Computed values

Ca2LaZn (space group I4/mmm), (100) surface
functional: r²SCAN+rVV10
work function: 2.92 eV

Ba3Zn2As4 (space group C2/m), (10-1) facet
functional: r²SCAN+rVV10
work function: 3.32 eV

Hf5Ge3N (space group P63/mcm), (0001) facet
functional: r2SCAN meta-GGA
work function: 3.31 eV

BaPb2Bi2 (space group I4/mmm), (105) facet
functional: r²SCAN+rVV10
work function: 3.66 eV

Hf2ZnN (space group Cmcm), (021) facet
functional: r2SCAN meta-GGA
work function: 3.90 eV

Zr4C2O (space group C2/m), (100) facet
functional: r2SCAN meta-GGA
work function: 4.42 eV

SrRuSi2 (space group P21/m), (001) facet
functional: r2SCAN meta-GGA
work function: 3.27 eV

NdZnGa3 (space group I4mm), (100) facet
functional: r2SCAN meta-GGA
work function: 4.03 eV